Simulation summary

When H2O adsorbed on a full inhibitor layer of trimethoxy(phenyl)silane (bound by SiPh(OMe)3 + H* → SiC8H11O2* + CH4O; 2.5 per nm²) on amorphous HfO2 with 6.7 OH per nm² (1.19 nm² cell) is calculated with transition-state theory on rev-vdW-DF2//r2SCAN+rVV10 (remark: r2SCAN+rVV10 missed its lab check on layers' densities and losses; one patch of a glass that a learned potential made), the Arrhenius activation energy of molecular desorption at 250 °C is 0.48 eV, the log10 of the molecular desorption rate constant in s⁻¹ at 150 °C is 10.8, the log10 of the molecular desorption rate constant in s⁻¹ at 250 °C is 11.9, the log10 of the molecular desorption rate constant in s⁻¹ at 350 °C is 12.6 and the log10 of the molecular desorption rate constant in s⁻¹ at 450 °C is 13.1. When (1-ethyl-1,4-cyclohexadiene)(ethylbenzene)ruthenium adsorbed on alpha-cristobalite SiO2(101) with 4.9 surface Si-H sites/nm² (1.63 nm² surface unit cell) is calculated with transition-state theory on optB88-vdW//r2SCAN+rVV10 (remark: not checked against measurements), the Arrhenius activation energy of molecular desorption at 250 °C is 0.80 eV, the log10 of the molecular desorption rate constant in s⁻¹ at 150 °C is 8.2, the log10 of the molecular desorption rate constant in s⁻¹ at 250 °C is 10.0, the log10 of the molecular desorption rate constant in s⁻¹ at 350 °C is 11.3 and the log10 of the molecular desorption rate constant in s⁻¹ at 450 °C is 12.1. When tetrakis(dimethylamido)hafnium adsorbed on a full inhibitor layer of (dimethylamino)trimethylsilane (bound by SiMe3(NMe2) → SiC3H9* + C2H6N*; 1.2 per nm²), less one molecule per cell, on W(110) with a (2×1) array of threefold-coordinated O adatoms at a coverage of 0.5 ML (1.70 nm² surface unit cell) is calculated with transition-state theory on optB88-vdW//r2SCAN+rVV10 (remark: not checked against measurements; with estimated vibrations), the Arrhenius activation energy of molecular desorption at 250 °C is 2.52 eV, the log10 of the molecular desorption rate constant in s⁻¹ at 150 °C is -6.0, the log10 of the molecular desorption rate constant in s⁻¹ at 250 °C is -0.2 and the log10 of the molecular desorption rate constant in s⁻¹ at 350 °C is 3.7.